r²SCAN gives Si on Ga's site next to a vacancy of Ga in InGaZnO4 [P2/m] (Ga and Zn ordered in rows, charge -2, C1 symmetry, local vibrational mode: the 2nd highest of 4) (remark: its lab check passed, but had no case like this) a harmonic wavenumber of 857 cm-1, a harmonic wavenumber (³⁰Si in place of ²⁸Si at the defect's Si) of 847 cm-1 and a harmonic wavenumber (¹⁸O in place of ¹⁶O at an O 1.65 Å from the defect's Si) of 840 cm-1. r²SCAN gives a S substitutional on N adjacent to H at an interstitial site (S_N–H_i) in wurtzite gallium nitride [P6_3mc, hexagonal] (charge state 0) (remark: such values missed their lab check) an initial-state N 1s binding-energy shift from the perfect crystal (mean over 2 atoms 2.0 Å from the defect's centre, the lower in value of 2 sorts there) of -0.36 eV, an initial-state N 1s binding-energy shift from the perfect crystal (one atom 2.0 Å from the defect's centre, the higher in value of 2 sorts there) of -0.17 eV, an initial-state N 1s binding-energy shift from the perfect crystal (one atom 3.7 Å from the defect's centre, the lower in value of 2 sorts there) of -0.37 eV and an initial-state N 1s binding-energy shift from the perfect crystal (mean over 2 atoms 3.7 Å from the defect's centre, the higher in value of 2 sorts there) of -0.20 eV. DFT-LDA gives the rutile polymorph of TiO2 ((101) film strained 25% of the way to the lattice of SnO2, space group P21/c, the ideal rutile cell's axes, single domain at 0 K and fixed strain) (remark: the same calculation in r2SCAN+rVV10 missed its lab check; its symmetry isn't settled; undoped rutile TiO2 comes out much too soft) a permittivity between fields of ±1 MV/cm (normal to the film) of 282, a polarization induced by 1 MV/cm (normal to the film) of 24.90 μC/cm² and an energy density stored at 1 MV/cm (normal to the film) of 10.13 J/cm³. RPBE//rev-vdW-DF2 predicts that the elementary step *MoOBr3 → *MoBr3 + *O on tetragonal-phase MoSi2(110) with mixed Mo/Si termination (remark: no saddle, as the path falls straight to the products) has an energy of the proposed path's top above the adsorbed reactant of 0.74 eV. ωB97M-V//ωB97X-D3(BJ) gives the dissociation of TaCl4Br⁻ into TaCl3Br⁻ and Cl in the gas phase (remark: not checked against measurements; a ground state's spin is unsure) a dissociation energy at 0 K of 4.26 eV. r2SCAN+rVV10//rev-vdW-DF2 predicts that CH3N(CH)NH2 on Rh(111) (remark: the same calculation in rev-vdW-DF2 missed its lab check; the slab's lower magnetic state isn't used) has a formation energy (against CH4(g), NH3(g) and H2(g)) of 2.57 eV. PBE0-D3(BJ) predicts that the gas-phase reaction RhH(PF3)4 → RhH(PF3)3 + PF3 (remark: not checked against measurements) has a reaction enthalpy at 298 K of 134.6 kJ/mol and a reaction entropy at 298 K and 1 bar of 205 J/(mol K). HSE gives Cr_i diffusion in β-silicon nitride (path: the lowest for long-range travel along one line, charge +2) (remark: the supercell may bias an open shell's anisotropy; not checked against measurements) a slope of the migration barrier with tensile biaxial strain in the (001) plane of -34 meV/%, a slope of the migration barrier with tensile strain under uniaxial stress along [100] (minimum over orientations) of -43 meV/% and a slope of the migration barrier with tensile strain under uniaxial stress along [100] (maximum over orientations) of 33 meV/%. LAK gives MgZn2-type LuOs2 (remark: not checked against measurements) a Fermi surface area summed over both spins of 28.3 Å⁻², a mean Fermi velocity of 3.52 ×10⁵ m/s and a density of states at the Fermi level of 0.986 states/(eV atom). rev-vdW-DF2//r2SCAN+rVV10 predicts that the reaction Cl(g) → Cl(surface) on initially bare Al(110), after adsorbing 6.7 Cl per nm² (0.90 nm² cell) (remark: r2SCAN+rVV10 missed its lab check) has a mean reaction energy (from zero up to this coverage) of -3.70 eV. RPBE//rev-vdW-DF2 gives the reaction Ir(EtCp)(cod)(g) + 30 H2O(g) → Ir(s) + 15 CO2(g) + 81/2 H2(g) (cod: 1,5-cyclooctadiene) (remark: this method missed its lab check, putting depositions too far uphill) an electronic reaction energy of 12.60 eV, a reaction free energy with each gas at 1 bar (200 °C) of -7.39 eV, a reaction free energy with each gas at 1 bar (300 °C) of -10.06 eV and a reaction free energy with each gas at 1 bar (400 °C) of -12.83 eV. HSE06 on r2SCAN geometries predicts that an O atom (bonded to 1 In, 2 Ga and 1 Zn; to 1 In and 2 Ga without the defect; 2.07 Å from the defect) at interstitial H (charge -1; as a hydroxyl; nearest metals Zn at 2.3 Å, In at 2.5 Å, Zn at 2.5 Å, In at 2.6 Å and Ga at 2.7 Å) in a-In–Ga–Zn–O with cation ratio In:Ga:Zn = 2:1:2 (remark: such values missed their lab check; a learned potential made the glass; it may ionize in a larger cell; metals trap two of the electrons, and in HSE06 such forms are almost never as stable as charge +1; includes a lasting rearrangement of the glass) has a quadrupole coupling C_Q of ¹⁷O of 4.21 MHz. r²SCAN gives a Ga substitutional on Al (GaAl) in YAG garnet (Wyckoff position 24d, coordinated by 4 O at an average distance of 1.77 Å) (remark: this charge state isn't settled) a distance from the Ga atom to its nearest neighbour, O (charge +1) of 1.82 Å and a displacement of the Ga atom from the lattice site (charge +1) of 0.08 Å. LAK + Boltzmann transport with a constant relaxation time gives C16 Zr2Ni (r2SCAN lattice parameters and atomic positions) (remark: the same calculation in r2SCAN missed its lab check on Hall coefficients for a constant mean free path; the mean Hall coefficient's sign depends on the scattering that is assumed) an ordinary weak-field Hall coefficient at 295 K (negative if electron-like) (field along a) of 2.75 ×10⁻¹⁰ m³/C, an ordinary weak-field Hall coefficient at 295 K (negative if electron-like) (field along c) of -3.78 ×10⁻¹⁰ m³/C and an ordinary weak-field Hall coefficient at 295 K (negative if electron-like) (averaged over directions) of 0.574 ×10⁻¹⁰ m³/C. HSE gives interstitial Ti in ZnTe [F-43m] (remark: a lower state may be missing; a further charge may be stable; this method missed its lab check) a highest stable charge of 2 e and a lowest stable charge of 0.00 e. RPBE predicts that the (113) twin in C54 TiSi2 (a < b < c) (remark: not checked against measurements) has a grain boundary energy of 1.250 J/m².